Calculated properties

180° domain wall on (100) in ferroelectric orthorhombic Pca2_1 HfO2 with F substituted for O at the wall, with the tetragonal pattern reversed and the polar layers in register, charge +1, defect at (0.25, 0.75, 0.25) of the non-polar parent's cell, 3-fold O site, one defect per 51 Å² of wall by r2SCAN on r2SCAN+rVV10 geometries (remark: not checked against measurements; the wall slides freely from some places; uncorrected for its images' field, which can attract the wall) → defect binding energy at the domain wall, where positive values favor binding 0.308 eV
fcc Ir (Fm-3m), r2SCAN structure by r2SCAN + spin-orbit coupling → average carrier speed at the Fermi level 8.18 ×10⁵ m/s
reaction Co(Me-amd)2(g) + 4 SiH3Cl(g) → CoSi2(s) + HMe-amd(g) + CH3NCNCH3(g) + 2 SiCl2(g) + 1/2 C2H4(g) + 6 H2(g), HMe-amd: N,N'-dimethylacetamidine, Me-amd: N,N'-dimethylacetamidinate by ωB97M-V with measured sublimation enthalpies and rev-vdW-DF2's formation energy of the solid (remark: this method missed its lab check) → heat of reaction at 298 K (ΔH) 1.55 eV
the gas-phase dissociative electron attachment e⁻ + SiBr3I → SiBr2I + Br⁻ by ωB97M-V//ωB97X-D3(BJ) (remark: not checked against measurements) → minimum energy thermochemically required for the reaction at 0 K 0.46 eV